Ca2IrO4 in #64 / DFT (LDA) / density of states within about 0.4 eV of the Fermi level 0.465 states/eV per atom
L10 IrMn in #123, +2.4% biaxial strain in the (110) plane, other dimensions held / DFT (PBE) / density of states within about 0.4 eV of the Fermi level 1.146 states/eV per atom / largest spin moment on one atom 2.642 μB / energy relative to the unstrained cell 22.54 meV/atom / mean in-plane stress, positive in tension 10.77 GPa
Zr2MoSnTe8 in #10 / WC / density of states within about 0.4 eV of the Fermi level 0.547 states/eV per atom / spin polarisation near the Fermi level 11.73 % / largest spin moment on one atom 0.870 μB
W2TiMoSe8 in #25, at 0.5 GPa / DFT (r2SCAN) / density of states within about 0.4 eV of the Fermi level 0.247 states/eV per atom